DFT results

PBEsol+DMFT run on HfTiMo6 (space group Cmmm) finished: largest lasting moment of a d shell in the paramagnet = 0.079 μB, largest instantaneous moment of a d shell = 1.757 μB, mass enhancement of the quasiparticles = 1.099
PBEsol+DMFT run on Pt2Pd3 (space group No. 139), (110) plane strained biaxially by +1.5% finished: largest lasting moment of a d shell in the paramagnet = 0.103 μB, largest instantaneous moment of a d shell = 0.782 μB, mass enhancement of the quasiparticles = 1.098
PBEsol+DMFT run on Fe2CoNiPd4P4 (space group No. 121) finished: largest lasting moment of a d shell in the paramagnet = 0.158 μB, largest instantaneous moment of a d shell = 1.667 μB, mass enhancement of the quasiparticles = 1.216
PBEsol+DMFT run on RuGa2 (space group No. 70) finished: largest lasting moment of a d shell in the paramagnet = 0.046 μB, largest instantaneous moment of a d shell = 1.460 μB